{"formula": "YZnPO", "sg": "R-3m", "case": "Y on Zn's site", "xc": "r2SCAN with HSE06 band edges", "transition level above valence band (-1/-2) [eV]": 2.01, "transition level below conduction band (-1/-2) [eV]": 0.04}